Y2Hf2N3 (No. 166) was studied in r²SCAN, where its calculated VBM–CBM gap equals 0.0 eV.
N incorporated on the C sublattice (N_C) in BaSrC3 (No. 2) was studied in derived from HSE06, and from a hydrogen-like model (on r²SCAN+rVV10's band mass), and from the study of a defect (r²SCAN+rVV10, against HSE06's band edges), where its formation energy of the ionized donor at the CBM equals 0.46 eV.
Zr6Si2B (No. 189) was studied in r²SCAN, where its G-modulus equals 80 GPa and its E equals 199 GPa.
Bi14O16(SO2)(SO4)4 (No. 5) was studied in r²SCAN+rVV10, where its magnetic moment per atom equals 0.0 μB/atom.
Within the RPA on parting layers (on PBEsol's orbitals, with r²SCAN+rVV10's spacing and relaxation), LiVO2(OH)2 (No. 15) is found to have an exfoliation energy per unit area at the RPA level of 37.3 meV Å⁻².
Within r²SCAN+rVV10, Sr8Bi3SbTe2 (No. 1) is found to have an incompressibility of 34 GPa.
Within HSE06, Ca6NiCu5As6 (No. 189) is found to have a calculated VBM–CBM gap of 0.0 eV.
LiSc2Ti2N5 (No. 86) was studied in HSE06, where its volume equals 10 Å^3/atom.